crystal, space group, case, theory, remark, result
amorphous In-Ga-O with In:Ga = 1:2, -, "Ga atom (bonded to 4 O; 3.97 Å from the defect) at an O vacancy (charge +2; the missing O was bonded to 2 In and 2 Ga; nearest metals In at 2.1 Å, Ga at 2.4 Å, Ga at 2.5 Å, In at 2.5 Å and Ga at 3.6 Å)", LAK on r2SCAN geometries, such values missed their lab check; a learned potential made the glass, NQCC C_Q for Ga-71 18.9 MHz
GaAs, -, "gallium–arsenic divacancy, charge -1, spin 1/2, about Cs symmetry, nucleus: Ga with 4 As at 2.46 Å, 4.03 Å from the atom with the most spin, mean of 2 alike", HSE06, this charge is never the stable one; the isotropic part lacks core polarization, ⁶⁹Ga A-tensor eigenvalue of least magnitude 73.2 MHz; ⁶⁹Ga A-tensor eigenvalue of intermediate magnitude 74.7 MHz; gallium-69 hyperfine parameter along the principal axis of strongest coupling 87.7 MHz
cubic Ge, Fd-3m, under hydrostatic tension, r²SCAN, -, hydrostatic tensile stress at a mean linear strain of 12% 10.6 GPa; hydrostatic tensile stress at a mean linear strain of 14% 10.8 GPa; hydrostatic tensile stress at a mean linear strain of 16% 10.8 GPa; hydrostatic tensile stress at a mean linear strain of 18% 10.7 GPa; hydrostatic tensile stress at a mean linear strain of 20% 10.5 GPa
clean Ru(0001), -, "surface Ru atom (bonded to H and 9 Ru; level with the adsorbate-free surface's top heavy atom) beside reacted GaEt3 (split into C2H5Ga (on Ru) and 2 × C2H5 (on Ru)), at a coverage of 0.99/nm²", RPBE ΔSCF on r2SCAN+rVV10 geometries, "its lab check passed, but had no case like this; other products may be lower", "Ru 3d5/2 binding energy (referenced to the Fermi level, calibrated to one measured line) 279.74 eV; Ru 3d5/2 binding energy shift relative to the substrate peak -0.25 eV"
interstitial H in amorphous In-W oxide (In:W = 14:1), -, 156-atom sample no. 1, DD-PBE0, "a learned potential made the glass; the activation energy is too high, to judge by measurements", "percolation threshold energy for long-range hopping above the most stable site, charge state +1 1.52 eV"
perovskite (SrTiO3)_8 containing 1 Ti-site In and 1 O-site F, -, "lowest-energy configuration found, zero stress, space group P1, pseudocubic axes with a ≤ b ≤ c", PBEsol, the same calculation in PBEsol on the r2SCAN+rVV10 structure missed its lab check, optical relative permittivity parallel to a 5.61; electronic dielectric constant ε∞ along b 5.57; ε^∞_cc 5.32
low-density a-InGaZnO4 model with ρ = 5.53 g·cm⁻³, -, "In atom (with a share of the trapped electrons; neighbours O at 2.07, 2.17, 2.25 and 2.40 Å; nearest metal In at 2.92 Å; 3.01 Å from the defect) at interstitial H (charge -1; as a hydroxyl; nearest metals In at 2.5 Å, In at 2.7 Å, Zn at 2.7 Å, In at 2.7 Å and In at 2.9 Å)", r²SCAN, "a learned potential made the glass; metals trap two of the electrons, and in HSE06 such forms are almost never as stable as charge +1; includes a lasting rearrangement of the glass", defect-induced increase in the s-electron population of the atom's sphere 0.10
V_Si defect in the near-interface region of SiO2-on-Si0.75Ge0.25(001) with Si0.75Ge0.25 pseudomorphically strained to Si, -, "Si0.75Ge0.25 side of interface 2, d = 3.3 Å, NN = 1 Ge + 3 Si", HSE06, one site in one model; a metastable level; the defect moves or rebonds away from this site; a nearby site is lower; a lower state of another sort isn't counted; not converged with the cell's size; this method missed its lab check, "ε(+2/+1) − E_VBM, Si0.75Ge0.25 0.03 eV; E_CBM(Si0.75Ge0.25) − ε(+2/+1) 0.89 eV; trap energy ET − EV for the +2/+1 transition, with respect to the a-SiO2 valence band 4.43 eV; depth of the (+2/+1) defect level below the conduction band edge of amorphous SiO2 3.05 eV"
the gas-phase reaction Zr(OMe)3(SMe) → Zr(OMe)3 + SMe, -, -, a collision-limit estimate on ωB97M-V//PBE0-D3(BJ), not checked against measurements, common logarithm of an upper bound on the high-pressure-limit rate constant in s⁻¹ at 200 °C -19.7; common logarithm of an upper bound on the high-pressure-limit rate constant in s⁻¹ at 300 °C -12.8; common logarithm of an upper bound on the high-pressure-limit rate constant in s⁻¹ at 400 °C -8.0
NiSi2, Fm-3m, Pt on Ni's site, RPBE + defect scattering theory, not checked against measurements; the real crystal may never be dilute in its defects, dilute-limit defect resistivity per at.% 3.77 μΩ cm per at.%
intermediate in the gas-phase ligand metathesis Rh(CH2CHCH2)3 + AlCl3 → Rh(CH2CHCH2)2Cl + Al(CH2CHCH2)Cl2, -, "total spin 0, having both the existing and the new bonds", PBE0-D3(BJ)//ωB97X-D3(BJ), not checked against measurements, ΔH(298 K) relative to separated reactants -101.4 kJ mol⁻¹
CHCHC adsorbed on the Co(0001) surface, -, -, rev-vdW-DF2, -, Bader charge on the adsorbate (net) -0.89 e; work function change upon adsorption at one adsorbate per 0.85 nm² -0.42 eV; highest harmonic wavenumber of the adsorbate 3002 cm⁻¹
H loss from adsorbed MoO(NH2)Cl2 to give MoO(NH)Cl2* and H* on β-Mo2N(001) with Mo/N termination, -, -, optB88-vdW//rev-vdW-DF2, the same calculation in rev-vdW-DF2 missed its lab check, "forward barrier Ea,fwd, referenced to the adsorbed reactant 1.42 eV"
the transition state of the gas-phase reaction MoH2Cp2 + SiH3OSiOSiH3 → MoH(SiH(OSiH3)2)Cp2, -, "singlet path; second reactant: a molecular model of a twofold Si, which is a silylene; surface modeled: silica", ωB97X-D3(BJ), -, interatomic distance R(Mo-H) of the cleaving bond 2.05 Å; Mayer bond order of the scissile molybdenum–hydrogen bond 0.27; length of the developing molybdenum–silicon bond 2.25 Å; Mayer bond order (MBO) of the Mo–Si bond being formed 1.24; length of the developing silicon–hydrogen bond 1.55 Å; Mayer bond order (MBO) of the Si–H bond being formed 0.68
cubic Al, Fm-3m, interstitial sulfur, r²SCAN, -, defect relaxation volume (216-site supercell) 34.6 Å³; shortest defect–Al distance 2.21 Å
orthorhombic TiSi, Pnma, substitutional germanium impurity at the titanium site, r2SCAN + defect scattering theory, "not checked against measurements; only the initial slope, as a whole at.% may add far less", "orientationally averaged specific residual resistivity (dilute limit) 71.9 μΩ cm per at.%; specific residual resistivity along the a axis (dilute limit) 74.5 μΩ cm per at.%; Δρ0,b/c in the dilute limit 71.7 μΩ cm per at.%; residual resistivity increase per at.% of defects along [001], dilute limit 69.4 μΩ cm per at.%"
bare anatase TiO2(101), -, "ordered monolayer of the thiol C11H24OS (R-SH → RS* + H*, R = 11-hydroxyundecyl, H* on a surface anion)", BEEF-vdW on rev-vdW-DF2 geometries, "not checked against measurements; a small difference, which magnifies errors; at one density or more, protons moved, so the layer isn't quite the equation's product", energy change per molecule added on taking the packing density from 2.58 to 3.45 per nm² (negative if energy is released) -1.0 eV; energy change per molecule added on taking the packing density from 3.45 to 5.17 per nm² (negative if energy is released) -0.4 eV
an isolated pair of neutral Ca and Te atoms, -, "lowest electronic state found, positive if the Te end is positive", scalar-relativistic r2SCAN, -, electric dipole moment at an internuclear distance of 2 Å -6.50 D; electric dipole moment at an internuclear distance of 2.2 Å -8.17 D; electric dipole moment at an internuclear distance of 2.4 Å -9.37 D
bare W(110), -, "reaction [C5H7O2]* + Mo(MeCp)(CO)2(NO) → [C5H7O2]Mo(MeCp)(CO)(NO)* + CO (Mo(MeCp)(CO)2(NO) = dicarbonyl(methylcyclopentadienyl)(nitrosyl)molybdenum) at a full inhibitor layer of acetylacetone (enol) (bound by Hacac → C5H7O2* + ½ H2; 2.7 per nm²), 1.48 nm² cell, gas at 10 Pa", transition-state theory on r2SCAN+rVV10, not checked against measurements; a spectator ligand has slipped on or left its metal; an unconfirmed saddle; the separated products may be too high; with estimated vibrations, "log10(r_net / s⁻¹) per site at 150 °C, competing reactions neglected -26.1; log10(r_net / s⁻¹) per site at 250 °C, competing reactions neglected -22.1; log10(r_net / s⁻¹) per site at 350 °C, competing reactions neglected -19.3"
diamond cubic Si, Fd-3m, "Ag on Si's site, charge -2, spin 1/2, about C1 symmetry, nucleus: Si with 4 Si at 2.34 to 2.37 Å, 5.92 Å from the atom with the most spin", r2SCAN on HSE06 geometries, -, atomic spin population (Voronoi partitioning) 0.023 electrons
amorphous sp²-bonded BN, -, one NH3 molecule, PBE0-D3(BJ) on r2SCAN+rVV10 geometries, "not checked against measurements; the glass is a bond-switching model; for the intact gas, which may also react with the glass; in some cells a lower path may be missing, or the barrier is only a lower bound for its path, or one of the path's saddles is unconfirmed, so the barrier may be too low", "median permeation barrier over 5 cells (highest point on the lowest-barrier path through the glass, relative to the free gas) 2.34 eV"
orthorhombic Ca3Al2Si2, Immm, "r2SCAN-relaxed structure, a < b < c", LAK + Boltzmann transport with a constant mean free path, the same calculation in r2SCAN missed its lab check; so anisotropic that a polycrystal's value can lie far from the mean, apparent carrier concentration from the magnitude of the mean Hall coefficient at 295 K 2.64 ×10²² cm⁻³; Hall mobility μH at 295 K per nanometer of mean free path 0.625 cm²/Vs
the reaction SiHBr2* → SiBr2* + H* on Si-terminated tetragonal WSi2(112), -, -, harmonic transition-state theory on r2SCAN+rVV10//rev-vdW-DF2, the same calculation in rev-vdW-DF2 missed its lab check on barriers, log10 of the rate constant of the forward reaction in s⁻¹ at 200 °C 6.5; log10 of the rate constant of the forward reaction in s⁻¹ at 300 °C 7.5; log10 of the rate constant of the forward reaction in s⁻¹ at 400 °C 8.2; log10 of the reverse reaction rate per site in s⁻¹ at unit coverages and 300 °C 3.5
InI3 on clean Cu(111), -, "molecular adsorption, coverage 1.14 nm⁻²", vdW-DF2, "the same calculation in r2SCAN+rVV10 missed its lab check; partly dissociated, with a bond stretched by over 18%; counts from the monomer, though the vapour can be largely dimers; at best metastable, as a reacted form is lower in r2SCAN+rVV10", "energy of adsorption, negative when adsorption is favorable -2.33 eV"
"diamond(100)-(2×1), with one H on each dimer atom", -, "band of the bend of CH bonded to three C (the higher in wavenumber of 2 such; 24 modes per cell), 1.0 nm² surface cell", PBEsol, not checked against measurements, "integrated IR absorption intensity per cell, polarised along the surface normal 0.0 km/mol"
gas-phase dissociative electron attachment e⁻ + La(iPrCp) → La + iPrCp⁻, -, -, r2SCAN-D4//ωB97X-D3(BJ), not checked against measurements; a ground state's spin is unsure; an atom's spin-orbit lowering may be too small, thermodynamic threshold (T = 0 K) 2.28 eV
Mg at the [001] Σ13 (510) symmetric tilt grain boundary in bcc Mo, -, A = 0.76 nm² per solute, PBEsol, the same calculation in r2SCAN missed its lab check, "E_seg at the most favorable segregation site, relative to a substitutional site in bulk Mo (negative if bound) -0.77 eV"
Al2O3 on Al0.25Ga0.75N(0001), -, Al atom (bonded to 6 O at 1.86 to 1.98 Å; 1.7 Å into the amorphous Al2O3 from the interface at the Ga face (0001) of Al0.25Ga0.75N) in a stack, HSE06, one small model of the interface; the glass has partly ordered, ground-state intrinsic atomic orbital (IAO) charge on the aluminum atom 1.29 e
orthorhombic TiSi2, Cmcm, "substitutional carbon impurity at the silicon site, Si (4c), 1NN: Si, 2.51 Å", PBEsol + defect scattering theory, not checked against measurements; another form has nearly the same energy, orientationally averaged specific residual resistivity (dilute limit) 15.8 μΩ cm per at.%
"aqueous conversion of [Fe(CN)3(H2O)3]⁻ (octahedral, quintet, ligand bound by 3 C) to [Fe(CN)3(H2O)3]⁻ (octahedral, singlet, ligand bound by 3 C)", -, "ligand, in any protonation state: cyanide", PBE0-D3(BJ)/SMD//B3LYP-D4 with no outer waters, not checked against measurements; a species may have a lower form, standard free energy change ΔG° at 25 °C 33.2 kJ mol⁻¹
SiCH3 surface species on a Mo3Si(110) slab with silicon termination, -, -, rev-vdW-DF2, -, shortest adsorbate-surface Si-Si bond length 2.47 Å; minimum bond length from adsorbed-species silicon to surface molybdenum 2.52 Å; adsorbate C–H bond length 1.10 Å; adsorbate C–Si bond length 1.88 Å
gas-phase dissociative ionization e⁻ + SnMe3Br → SnMe2Br + CH3⁺ + 2 e⁻, -, -, ωB97M-V//ωB97X-D3(BJ), not checked against measurements, thermodynamic threshold (T = 0 K) 12.67 eV